With PBEsol (partly with r2SCAN force constants) + T-matrix, we obtain for an iodine dopant on a carbon site (IC) in 3C-silicon carbide (charge +1) (remark: not checked against measurements; the defect's scattering is probably a little low; a charged defect's resonance can depend on the cell's size; from a small supercell, whose images affect the defect strongly) a lowest resonant phonon-scattering frequency (sharp or broad, from the scattering phase shifts) of 3.3 THz.